[r2SCAN+rVV10] amorphous HfO2 with an OH density of 6.7 per nm², holding the product of O-H* + MoO2Br2 → O-MoO2Br* + HBr, reaction MoO2Br* + H2 → MoHOBr(OH)*, slab cell with a surface area of 1.19 nm² (remark: one patch of a glass that a learned potential made): dTS(H–O) of the bond formed in the reaction = 1.19 angstrom, dTS(Mo–H) of the bond formed in the reaction = 1.93 angstrom, interatomic H–H distance at the TS for a bond that breaks = 1.12 angstrom, lower limit on the imaginary-mode wavenumber at the TS = 1431 1/cm
[r2SCAN+rVV10] methylated amorphous SiO2 (a model of SiOCH), with 2.8 Si-CH3 and 1.4 OH per nm², carrying the product of O-H* + Mo(MeCp)(CO)2(NO) → O-Mo(CO)2(NO)* + MeCpH, reaction Mo(CO)2(NO)* + H2 → MoH(CO)2(NO)* + H* (with that H on an atom that held the fragment), slab cell with a surface area of 1.45 nm² (remark: one patch of a glass that a learned potential made; the slab may have a lower form): dTS(H–O) of the bond formed in the reaction = 1.16 angstrom, dTS(Mo–H) of the bond formed in the reaction = 1.92 angstrom, interatomic H–H distance at the TS for a bond that breaks = 1.11 angstrom, lower limit on the imaginary-mode wavenumber at the TS = 934 1/cm
[r2SCAN+rVV10] a-Al2O3 at 7.2 OH nm⁻² with surface-bound O-Co(CO)2* from the CpCo(CO)2 + O-H* ligand-exchange step with cyclopentadiene elimination, reaction Co(CO)2* + H2 → CoH(CO)2* + H* (with that H on an atom that held the fragment), slab cell with a surface area of 1.11 nm² (remark: one patch of a glass that a learned potential made; the slab has a lower form): dTS(H–O) of the bond formed in the reaction = 1.53 angstrom, dTS(Co–H) of the bond formed in the reaction = 1.65 angstrom, interatomic H–H distance at the TS for a bond that breaks = 0.88 angstrom, lower limit on the imaginary-mode wavenumber at the TS = 379 1/cm
[r2SCAN+rVV10] TiN(111), with a full layer of O in the places of the next N, and H on one O in three, carrying the product of O-H* + Ru(dmbd)(CO)3 → O-Ru(CO)3(dmbd·H)*, reaction Ru(CO)3(dmbd·H)* + H2 → RuH(CO)3(dmbd·H)* + H* (with that H on an atom that held the fragment), slab cell with a surface area of 0.93 nm²: dTS(H–O) of the bond formed in the reaction = 1.47 angstrom, dTS(Ru–H) of the bond formed in the reaction = 1.80 angstrom, interatomic H–H distance at the TS for a bond that breaks = 0.88 angstrom, lower limit on the imaginary-mode wavenumber at the TS = 515 1/cm
[r2SCAN+rVV10] wurtzite CoO(0001) with 5.7 bridging OH per nm² (a model of cobalt's native oxide), reaction RuCpEt(CO)2 → C9H9O2Ru* + H* (by C-H scission; RuCpEt(CO)2 = dicarbonyl(cyclopentadienyl)(ethyl)ruthenium), 1.40 nm² cell: dTS(H–O) of the bond formed in the reaction = 1.33 angstrom, dTS(C–Co) of the bond formed in the reaction = 2.40 angstrom, dTS(C–H) of the bond cleaved in the reaction = 1.32 angstrom, lower limit on the imaginary-mode wavenumber at the TS = 1082 1/cm
[r2SCAN+rVV10] hydroxylated m-ZrO2(-111) with 4.5 × 10¹⁴ bridging OH/cm², reaction C2H5O* + H2O → EtOH + OH* at a full inhibitor layer of ethanol (bound by EtOH + OH* → C2H5O* + H2O; 4.5 per nm²), slab cell with a surface area of 1.33 nm²: dTS(H–O) of the bond formed in the reaction = 1.15 angstrom, dTS(O–Zr) of the bond formed in the reaction = 2.11 angstrom, dTS(O–H) of the bond cleaved in the reaction = 1.27 angstrom, shorter of the two scissile oxygen–zirconium bond distances at the transition state = 2.25 angstrom, oxygen–zirconium distance in the transition state for the longer of the two such bonds broken in the reaction = 2.85 angstrom, lower limit on the imaginary-mode wavenumber at the TS = 369 1/cm
[r2SCAN+rVV10] bare Ru(0001) surface, reaction C5H9O2* + H2 → tBuCOOH + H* at a full inhibitor layer of pivalic acid (bound by tBuCOOH → C5H9O2* + ½ H2; 3.8 per nm²), slab cell with a surface area of 1.57 nm²: dTS(H–O) of the bond formed in the reaction = 1.26 angstrom, interatomic H–H distance at the TS for a bond that breaks = 1.09 angstrom, shorter of the two scissile oxygen–ruthenium bond distances at the transition state = 2.12 angstrom, oxygen–ruthenium distance in the transition state for the longer of the two such bonds broken in the reaction = 2.61 angstrom, lower limit on the imaginary-mode wavenumber at the TS = 1078 1/cm, ΔZPE‡ relative to the separated reactants = 0.04 eV
[r2SCAN+rVV10] Cu2O(100) with 5.6 bridging OH per nm² (a model of copper's native oxide), carrying the product of O-H* + Ru(EtCp)(dmpd) → O-Ru(EtCp)* + Hdmpd, reaction Ru(EtCp)* + H2 → RuH(EtCp)* + H* (with that H on an atom that held the fragment), slab cell with a surface area of 1.43 nm² (remark: the precursor's own reaction is doubtful): dTS(H–O) of the bond formed in the reaction = 1.57 angstrom, dTS(Ru–H) of the bond formed in the reaction = 1.79 angstrom, interatomic H–H distance at the TS for a bond that breaks = 0.89 angstrom, lower limit on the imaginary-mode wavenumber at the TS = 403 1/cm, ΔZPE‡ relative to the separated reactants = 0.10 eV
[r2SCAN+rVV10] amorphous Si3N4 with 4.3 NH2 and 4.3 NH per nm², carrying the product of N-H* + MoO2(acac)2 → N-MoO2(acac)* + Hacac, reaction MoO2(acac)* + H2 → MoHO2* + Hacac, 2.33 nm² cell (remark: one patch of a glass that a learned potential made; the precursor's own reaction is doubtful; the reference surface relaxed to a lower form; the slab has a lower form): dTS(H–O) of the bond formed in the reaction = 1.35 angstrom, dTS(Mo–H) of the bond formed in the reaction = 1.92 angstrom, interatomic H–H distance at the TS for a bond that breaks = 0.91 angstrom, shorter of the two scissile molybdenum–oxygen bond distances at the transition state = 2.11 angstrom, molybdenum–oxygen distance in the transition state for the longer of the two such bonds broken in the reaction = 2.96 angstrom, lower limit on the imaginary-mode wavenumber at the TS = 695 1/cm